* MgAlGaSe2Te2 [C2]: PBEsol average electron effective mass 0.32 mₑ
* AlInS2 [Pmn21]: PBEsol average electron effective mass 0.36 mₑ